Computed values

r2SCAN+rVV10 predicts that CsLa3Te4 (space group P63/mmc) has a density of 5.80 g/cm^3, an energy relative to the most stable decomposition products of 6 meV atom⁻¹, an atomization energy per atom of 4.73 eV/atom and a D(E_F) of 0.46 per eV per atom.

r2SCAN+rVV10 predicts that TlAc3O6 (space group Cmc21, #36) has a density of 8.97 g/cm^3, an energy relative to the most stable decomposition products of -10 meV atom⁻¹ and an atomization energy per atom of 6.05 eV/atom.

r2SCAN meta-GGA predicts that Sc2RhCu (space group Pmma, #51) has a density of 6.34 g/cm^3, an energy relative to the most stable decomposition products of 0 meV atom⁻¹, an atomization energy per atom of 5.01 eV/atom and a D(E_F) of 0.52 per eV per atom.

r2SCAN meta-GGA gives Li2GeSe3 (space group Cmc21, #36) a density of 3.74 g/cm^3, an energy relative to the most stable decomposition products of 2 meV atom⁻¹ and an atomization energy per atom of 3.34 eV/atom.

r2SCAN+rVV10 predicts that KInTe2 (space group I4/mcm) has a density of 5.01 g/cm^3 and an atomization energy per atom of 3.03 eV/atom.

r2SCAN meta-GGA gives Sc3N2S (space group P-3m1, #164) a density of 4.06 g/cm^3, an energy relative to the most stable decomposition products of 29 meV atom⁻¹, an atomization energy per atom of 6.23 eV/atom and a D(E_F) of 0.20 per eV per atom.

r2SCAN meta-GGA predicts that CuGeF6 (space group P-1, #2) has a density of 4.44 g/cm^3, an energy relative to the most stable decomposition products of -70 meV atom⁻¹ and an atomization energy per atom of 3.97 eV/atom.

r2SCAN meta-GGA predicts that BaPtSi (space group P213, #198) has a density of 8.04 g/cm^3, an energy relative to the most stable decomposition products of -170 meV atom⁻¹, an atomization energy per atom of 5.21 eV/atom and a D(E_F) of 0.20 per eV per atom.

r2SCAN meta-GGA gives Cu2GeTeS2 (space group Cc, #9) a density of 5.18 g/cm^3, an energy relative to the most stable decomposition products of 64 meV atom⁻¹ and an atomization energy per atom of 3.57 eV/atom.

r2SCAN meta-GGA gives Fe14CoGe (space group Cmmm, #65) a density of 8.04 g/cm^3, an energy relative to the most stable decomposition products of 14 meV atom⁻¹, an atomization energy per atom of 4.67 eV/atom and a D(E_F) of 0.49 per eV per atom.

r2SCAN meta-GGA gives Ce3Sn5 (space group Cmcm, #63) a density of 7.43 g/cm^3, an energy relative to the most stable decomposition products of 7 meV atom⁻¹, an atomization energy per atom of 4.24 eV/atom and a D(E_F) of 0.82 per eV per atom.

r2SCAN meta-GGA predicts that Ruddlesden-Popper Ba2ZrO4 has a density of 6.02 g/cm^3, an energy relative to the most stable decomposition products of -9 meV atom⁻¹ and an atomization energy per atom of 6.40 eV/atom.

HSE06 hybrid DFT gives Hg8Se7S (space group F-43m) a density of 7.83 g/cm^3 and an energy relative to the most stable decomposition products of 3 meV atom⁻¹.

r2SCAN meta-GGA gives CaZnGa4 (space group P6/mmm, #191) a density of 5.58 g/cm^3, an energy relative to the most stable decomposition products of 125 meV atom⁻¹, an atomization energy per atom of 2.73 eV/atom and a D(E_F) of 0.36 per eV per atom.

Experiment gives Na4PbSi2Se6 (monoclinic) a density of 4.19 g/cm³ (single crystal, calculated from X-ray cell). r2SCAN+rVV10 gives Na4PbSi2Se6 (space group C2) a density of 4.29 g/cm^3, an energy relative to the most stable decomposition products of -18 meV atom⁻¹ and an atomization energy per atom of 3.58 eV/atom.

r2SCAN meta-GGA gives Pd3Zn4 (space group Immm, #71) a density of 9.90 g/cm^3, an energy relative to the most stable decomposition products of 15 meV atom⁻¹, an atomization energy per atom of 3.12 eV/atom and a D(E_F) of 0.23 per eV per atom.